Calculated properties

crystal	space group	case	method	calculated band gap [eV]
AgZn2InSe4	I-42m	-3% biaxial strain in the (001) plane	DFT-PBEsol	0.33